transition-state theory on optB88-vdW//r²SCAN+rVV10 (no better than guessing on published processes) run on bare Co(0001) versus amorphous SiO2 with 4.1 OH per nm², initial uptake of bis(cyclopentadienyl)cobalt after the inhibitor (dimethylamino)trimethylsilane (100 Pa; a layer with a one-molecule gap in each cell wherever it stays), precursor at 10 Pa (remark: r2SCAN+rVV10 missed its lab check on sticking probabilities; first steps on ideal surfaces, not a film's selectivity; one patch of a glass that a learned potential made; the slab has a lower form; this approach missed its lab check on selectivity; uptake on Co(0001) may be too high; uptake on SiO2 may be too high) finished: log10(R_Co(0001)/R_SiO₂) for uptake at 150 °C = 12.8, log10(R_Co(0001)/R_SiO₂) for uptake at 250 °C = 11.4